DFT results

Within r2SCAN+rVV10, FrPo2Sc (space group P6_3/mmc) is found to have an effective hole mass parallel to the ab plane of 0.30 m₀.
Within r2SCAN+rVV10, C16H18Cs2N4O12V2 (space group P-1) is found to have a mh* at 17° from [110] of 1.2 m₀ and a mh* at 3° from [1−10] of 7.9 m₀.
SrCaI4 (space group P2/m) was studied in r2SCAN+rVV10, where its hole effective mass at 2° from the normal to the bc plane equals 0.48 m₀, its mh* (∥ b) equals 1.8 m₀ and its hole effective mass mh* at 2° from [001] equals 1.9 m₀.
Ca2NbVO6 (space group P21/c) was studied in r2SCAN+U, where its hole effective mass mh* at 9° from [001] equals 7.3 m₀, its mh* (∥ b) equals 7.3 m₀ and its hole effective mass at 9° from the normal to the bc plane equals 8.8 m₀.
Within r2SCAN+rVV10, K4ScSe8Tm3 (space group R-3m) is found to have an effective hole mass parallel to the ab plane of 0.47 m₀ and a hole mass parallel to the c-axis of 3.2 m₀.
Within r2SCAN+U, CoMg4O5 (space group P-1) is found to have a mh* at 18° from [111] of 20 m₀ and a mh* at 4° from [10−1] of 43 m₀.
Within r2SCAN+rVV10, alpha-krypton(II) fluoride (space group I4/mmm) is found to have an effective hole mass parallel to the ab plane of 4.7 m₀ and a hole mass parallel to the c-axis of 2.3 m₀.
β-RbMnCl3·2H2O was studied in r2SCAN+U, where its mh* at 12° from [1−1−1] equals 21 m₀ and its mh* at 13° from [110] equals 37 m₀.
Hf2S3Se (space group P-3m1) was studied in r2SCAN+rVV10, where its effective hole mass parallel to the ab plane equals 2.1 m₀ and its hole mass parallel to the c-axis equals 0.31 m₀.
niobium(IV) oxychloride (NbOCl2) (space group C2) was studied in r2SCAN+rVV10, where its hole effective mass perpendicular to the bc plane equals 19 m₀, its mh* (∥ b) equals 25 m₀ and its hole mass parallel to the c-axis equals 30 m₀.
Within r2SCAN+rVV10, C14H12N2O2 (space group P2_1/c) is found to have a mh* at 26° from [101] of 2.5 m₀, a mh* (∥ b) of 2.5 m₀ and a mh* at 28° from [10−1] of 5.3 m₀.
Within r2SCAN+rVV10, Na4BaBr6 (space group Cmcm) is found to have a hole mass parallel to the c-axis of 2.5 m₀, a mh* (∥ b) of 3.0 m₀ and an effective mass of holes in the a direction of 4.0 m₀.
MgO4Tl2 (space group Imma) was studied in r²SCAN, where its hole mass parallel to the c-axis equals 0.99 m₀, its mh* (∥ b) equals 3.0 m₀ and its effective mass of holes in the a direction equals 4.0 m₀.
Tl2CuF8 (space group C2/m) was studied in r²SCAN, where its mh* at 24° from [101] equals 2.0 m₀ and its mh* (∥ b) equals 4.1 m₀.
AgF6Ir (space group C2/m) was studied in r²SCAN, where its hole eff. mass (15° from ab-plane normal) equals 38 m₀ and its mh* (∥ b) equals 40 m₀.
diphosphorus trisulfide (P2S3) (space group P2_1/c) was studied in r2SCAN+rVV10, where its hole effective mass mh* at 11° from [001] equals 1.0 m₀, its mh* (∥ b) equals 2.4 m₀ and its hole effective mass at 11° from the normal to the bc plane equals 3.9 m₀.
C14H8N6S2 (space group P-1) was studied in r2SCAN+rVV10, where its hole effective mass at 4° from the b axis equals 3.8 m₀, its hole effective mass at 22° from the normal to the bc plane equals 18 m₀ and its mh* at 13° from [101] equals 30 m₀.
Within r²SCAN, H5NbSr (space group Pnnm) is found to have an effective mass of holes in the a direction of 0.96 m₀, a hole mass parallel to the c-axis of 1.9 m₀ and a mh* (∥ b) of 24 m₀.
aluminum orthoarsenate (AlAsO4) (space group C222_1) was studied in r²SCAN, where its hole mass parallel to the c-axis equals 3.4 m₀, its mh* (∥ b) equals 3.9 m₀ and its effective mass of holes in the a direction equals 4.0 m₀.
Within r²SCAN, KLuMo2O8 (space group Pbcn) is found to have a hole mass parallel to the c-axis of 2.1 m₀ and an effective mass of holes in the a direction of 2.4 m₀.
Within r²SCAN, CsH3O6Se2 (space group P1) is found to have a hole mass 5° off the a-axis of 2.0 m₀, a hole effective mass at 3° from the b axis of 2.9 m₀ and an effective hole mass along the ab-plane normal of 43 m₀.
Cs2O16S3U2 (space group P-42_1m) was studied in r²SCAN, where its effective hole mass parallel to the ab plane equals 14 m₀.
Within r²SCAN, chalcopyrite cadmium germanium diphosphide is found to have an effective hole mass parallel to the ab plane of 0.47 m₀ and a hole mass parallel to the c-axis of 0.22 m₀.
Rb3K4AgCl8 (space group C2/m) was studied in r2SCAN+rVV10, where its hole mass parallel to the c-axis equals 7.2 m₀ and its mh* (∥ b) equals 17 m₀.